Simulation summary

When β-silver metavanadate (Cm, no. 8) is calculated with r2SCAN+rVV10, the theoretical Kane energy of the transition across the least direct gap is 0.01 eV.
When Mg3ZnSe4 (P-43m) is calculated with r2SCAN+rVV10, the theoretical Kane energy of the transition across the least direct gap is 11.16 eV.
When Mg3Cr2O7 (Cmc21) is calculated with r2SCAN+U, the theoretical Kane energy of the transition across the least direct gap is 0.01 eV, the theoretical height of the onset of absorption above the band gap is 0.03 eV, the birefringence at 589 nm is 0.271 and the refractive index at 589 nm is 2.67.
When CaSiP2 (I-42d, no. 122) is calculated with r²SCAN, the theoretical Kane energy of the transition across the least direct gap is 0.00 eV.